CsRbAg2S6 (space group C2); HSE06; mean nearest-neighbour (NN) distance of cesium for a coordination number of 20 4.128 Å; mean nearest-neighbour (NN) distance of rubidium for a coordination number of 20 4.112 Å